Calculated properties

orthorhombic Cs₂WO₄(001) (space group No. 62), Cs-terminated, with 2 O beneath, from the bulk band edges by r2SCAN -> E_vac − E_CBM 0.18 eV
tetragonal CuGa₂AsSe₂(001) (space group No. 119), terminated by half a plane of Cu, with Se beneath by r2SCAN -> displacement of surface copper atoms away from the middle of the slab -1.14 Å